- V_O with 2 N substituted for 2 adjacent O near the amorphous SiO2/amorphous InGaZnO4 interface (model 2), distance from interface 1 into the amorphous SiO2: 0.4 Å: HISS (remark: one site in one model; shallow levels aren't counted; a nearby site is lower; a lower state of another sort isn't counted; includes a wider rearrangement of the stack) stable defect charge at E_F − E_V = 0, with E_V that of a-InGaZnO4 1 e, stable defect charge for the Fermi level at the bottom of the conduction band of amorphous InGaZnO4 0.00 e
- missing O atom with 2 H atoms added, near the boundary of amorphous Al2O3 on amorphous InGaZnO4, distance from interface 1 into the amorphous Al2O3: 0.6 Å: HISS (remark: one site in one model; shallow levels aren't counted; the passivant doesn't stay bonded at the defect) stable defect charge at E_F − E_V = 0, with E_V that of a-InGaZnO4 4 e, stable defect charge for the Fermi level at the bottom of the conduction band of amorphous InGaZnO4 2 e